Q: What does HISS give for a Si vacancy with added 2 H near the interface of Si3N4 on Si(001) (3.8 Å into the Si from interface 1) (remark: one site in one model; one charge is only metastable; the same calculation in HSE06 missed its lab check)?
A: The E_t − E_v (-1/-2), Si is 1.60 eV.

Task: estimate the HISS result for an O dangling bond (backed by one Si) near the interface of SiO2 on Si(001) under 1.5% biaxial tension (5.4 Å into the amorphous SiO2 from interface 1) (remark: one site in one model; the same calculation in HSE06 missed its lab check).
Answer: E_t − E_v (0/-1), Si 0.09 eV

Q: What does TASK give for an O vacancy near the interface of a HfO2 and SiO2 bilayer on Si(110), HfO2 outermost (3.5 Å into the amorphous HfO2 from interface 2, the first interface of SiO2 with HfO2, at a site bonded to 3 Hf) (remark: one site in one model; one charge is only metastable; the glass itself may hold the carrier; the defect moves or rebonds away from this site; a lower structure may be missing; the same calculation in HSE06 missed its lab check)?
A: The E_t − E_v (+2/+1), Si is 1.30 eV.

Task: estimate the HSE result for an O vacancy with added NH near the interface of Si4O5N2 on Si(001) (0.3 Å into the amorphous Si4O5N2 from interface 1) (remark: one site in one model; a metastable level; the passivant doesn't stay bonded at the defect; its rebonding leaves an atom further out short of a bond; this method missed its lab check).
Answer: E_t − E_v (-1/-2), Si 1.06 eV

Task: estimate the HSE result for a Si DB backed by three Si atoms near the Si(001)/HfO2 interface (0.6 Å into the Si from interface 1, the upper (001) face of Si against HfO2) (remark: one site in one model; this method failed its lab check).
Answer: E_t − E_v (0/-1), Si 0.85 eV

Q: What does HSE give for interstitial H near the interface of Hf0.5Zr0.5O2/SiO2 on Si(001) (0.3 Å into the amorphous SiO2 from interface 4, the lower (001) face of Si against SiO2, bonded to 1 O at charge +1, bonded to 1 Si at charge -1) (remark: one site in one model; its depth differs with its charge; this method missed its lab check)?
A: The E_t − E_v (+1/-1), Si is 0.51 eV, the E_C − E_t (+1/-1, Si) is 0.62 eV, the Fermi level above the amorphous Hf0.5Zr0.5O2 VBM at which charge states +1 and -1 have equal formation energy is 3.80 eV, the (+1/-1) charge transition level below the CBM of amorphous Hf0.5Zr0.5O2 is 1.51 eV, the Fermi level above the amorphous SiO2 VBM at which charge states +1 and -1 have equal formation energy is 4.29 eV and the (+1/-1) charge transition level below the CBM of amorphous SiO2 is 3.19 eV.